* the aqueous cleavage of the In-N bond of InCl2(H2O)-NH2 (a cluster model of InN) by acid hydrolysis with H3O⁺, 3 further explicit waters, etchant at 1 mol/L, hydrolysis: ωB97M-V/C-PCM//B3LYP-D4 (remark: this method missed its lab check; includes the metal's uptake of water; the metal may hold too few waters) free energy of the product complex with respect to the isolated reactants at 25 °C -33.5 kJ mol⁻¹
* the aqueous cleavage of the Si-Ge bond of Si(OH)3-Ge(GeH3)3 (a cluster model of SiGe) by HF, 3 further explicit waters, etchant at 1 mol/L, associative path: ωB97M-V/SMD//B3LYP-D4 (remark: this method missed its lab check) free energy of the product complex with respect to the isolated reactants at 25 °C -91.2 kJ mol⁻¹
* aqueous-phase HCl attack that cleaves the Hf–O bond of the Hf-silicate model cluster Hf(OSiH<sub>3</sub>)<sub>2</sub>(OH)-OSiH<sub>3</sub>, microsolvated by 3 additional H2O, c(preassociated etchant) = 1 mol/L, entering ligand first adds to the metal center: PBE0-D3(BJ)/SMD//B3LYP-D4 (remark: this method missed its lab check; includes the metal's uptake of water; the metal may hold too few waters; forms with a further bridge, which can be much lower, were left out) free energy of the product complex with respect to the isolated reactants at 25 °C -39.3 kJ mol⁻¹
* HF-mediated Ge–O cleavage of Ge(OH)<sub>3</sub>-OSiH<sub>3</sub> in water (cluster model for the oxide of SiGe), no added explicit water, 1 mol L⁻¹ etchant, associative reaction path: LC-ωPBE-D3(BJ)/SMD//B3LYP-D4 (remark: this method missed its lab check) free energy of the product complex with respect to the isolated reactants at 25 °C 6.3 kJ mol⁻¹
* the aqueous cleavage of the Si-O bond of SiF3-OSi(OH)3 (a cluster model of SiO2) by F⁻, 2 further explicit waters, etchant at 1 mol/L, associative path: ωB97M-V/C-PCM//B3LYP-D4 (remark: this method missed its lab check) free energy of the product complex with respect to the isolated reactants at 25 °C -49.7 kJ mol⁻¹
* H<sub>2</sub>O<sub>2</sub>-induced oxidation in water of the Ga–P linkage in a Ga(OH)<sub>2</sub>(H<sub>2</sub>O)–PH<sub>2</sub> cluster representing GaP, explicit solvation by 6 extra waters, 1 molar etchant, oxidation in more than one elementary step: r2SCAN-D4/SMD//B3LYP-D4 (remark: this method missed its lab check; includes the metal's uptake of water; the metal may hold too few waters) free energy of the product complex with respect to the isolated reactants at 25 °C -368.7 kJ mol⁻¹
* H<sub>2</sub>SO<sub>4</sub>-assisted Si(OH)<sub>3</sub>-N(SiH<sub>3</sub>)<sub>2</sub> + H2O reaction (aqueous Si–N cleavage, silicon nitride cluster model), associative route in 1 M pre-associated etchant with 3 extra explicit solvent waters: r2SCAN-D4/SMD//B3LYP-D4 (remark: this method missed its lab check) free energy of the product complex with respect to the isolated reactants at 25 °C -14.4 kJ mol⁻¹
* Si–Si bond scission by OH⁻ in water for the silicon model cluster Si(SiH<sub>3</sub>)<sub>2</sub>(OH)–SiH<sub>3</sub>, no added explicit water, 1 mol L⁻¹ etchant, associative reaction path: ωB97M-V/SMD//B3LYP-D4 (remark: this method missed its lab check; with so few waters the separated reactants lie too high, so the etchant seems too reactive) free energy of the product complex with respect to the isolated reactants at 25 °C -127.4 kJ mol⁻¹
* aqueous-phase scission of the zirconium–oxygen bond in Zr(OH)<sub>3</sub>-OZr(OH)<sub>3</sub> (a molecular model for ZrO<sub>2</sub>) by the HF<sub>2</sub>⁻ ion, 4 additional explicit water molecules, 1 M etchant, pathway in which the metal first binds the incoming group: LC-ωPBE-D3(BJ)/SMD//B3LYP-D4 (remark: this method missed its lab check; includes the metal's uptake of water; the metal may hold too few waters; forms with a further bridge, which can be much lower, were left out) free energy of the product complex with respect to the isolated reactants at 25 °C -136.8 kJ mol⁻¹
* cleavage of the Si–O bond by HF in water for the Si(OH)<sub>2</sub>F-OSi(OH)<sub>3</sub> cluster model of SiO<sub>2</sub>, 2 extra explicit H2O, [etchant] = 1 M, associative pathway: ωB97M-V/SMD//B3LYP-D4 (remark: this method missed its lab check) free energy of the product complex with respect to the isolated reactants at 25 °C 12.9 kJ mol⁻¹
* Si–N bond-breaking reaction in the etching of SiCN by aqueous HF<sub>2</sub>⁻ with NH<sub>4</sub>⁺, modeled by the Si(CH<sub>3</sub>)(NH<sub>2</sub>)<sub>2</sub>-NHSiH<sub>3</sub> cluster, associative route in 1 M pre-associated etchant with 3 extra explicit solvent waters: ωB97M-V/C-PCM//B3LYP-D4 (remark: this method missed its lab check) free energy of the product complex with respect to the isolated reactants at 25 °C -39.8 kJ mol⁻¹
* aqueous Si–Si hydrolysis of the silicon model cluster SiF<sub>3</sub>–SiH<sub>2</sub>OH, pure water, 3 explicit water molecules added, via the associative pathway: DLPNO-CCSD(T)/CBS//B3LYP-D4 plus ωB97M-V/SMD solvation (remark: this method missed its lab check) free energy of the product complex with respect to the isolated reactants at 25 °C -101.7 kJ mol⁻¹